According to HSE06, KTl (space group No. 194) has a computed band gap of 0.00 eV.
At the LDA level, Zr5NbPt2 (space group No. 115) (remark: doubtful: it includes the strain energy of another functional's geometry) shows an energy of mixing from Nb3Pt and Zr3Pt in the Pm-3n structure of -2.088 meV/atom.
According to HSE06, substitutional Mg on the Cu site in Cu2GeS2Se (space group No. 44) (1 in 10) has a substitution energy of -1.22 eV.
According to HISS, the PbS2(010) surface (space group No. 58) (10.5 Å film) has an electron affinity of 3.11 eV.
At the PBEsol level, BaRh4Sn6 (space group No. 121) (remark: without LO-TO splitting) shows a highest zone-center phonon frequency of 240 cm-1.
At the PET-MAD-S 1.6 (machine-learned potential) level, Cd2Sn2P3Sb (space group No. 5) shows a shear modulus (Hill average) of 24.77 GPa, a Young's modulus (Hill average) of 64.64 GPa, a Poisson's ratio (Hill average) of 0.305, a longitudinal speed of sound in a polycrystal of 4.160 km/s, a transverse speed of sound in a polycrystal of 2.205 km/s and an elastic Debye temperature of 242.8 K.
At the LDA level, the Pt3Te2(10-11) surface (space group No. 155) (14.1 Å film) shows a density of states within about 0.2 eV of the Fermi level of 0.428 states/eV per atom.
According to PBEsol, substitutional Ga on the Ge site in FeB-type ZrGe (1 in 16) has a substitution energy of 0.19 eV.